When O5WZr in P4/n is calculated with r²SCAN+U (remark: without LO-TO splitting), the ω_max(Γ) is 969 1/cm.
When AgLaO6Ti2 in R32 is calculated with r²SCANh (remark: without LO-TO splitting), the ω_max(Γ) is 834 1/cm.
We ran r²SCAN on Ca2HfS6Zr in P2_1/c (remark: without LO-TO splitting) and found that its ω_max(Γ) is 410 1/cm.
We ran r²SCANh on O5SiW in C2/c (remark: without LO-TO splitting) and found that its ω_max(Γ) is 1128 1/cm.